## wz-AlN:Sr,Ge with 8.33% Sr and 8.33% Ge as percentages of all cation sites, relaxed lattice parameters and positions (zero stress), one Al40Sr4Ge4N48 SQS, no configurational averaging
r2SCAN+rVV10 results
mean bond length of Al: 1.899 Å
mean bond length of Sr: 2.349 Å